Computed values

DFT-LDA run on potassium lead chloride (K2PbCl4) (C2/m, monoclinic) finished: calculated smallest direct gap = 3.231 eV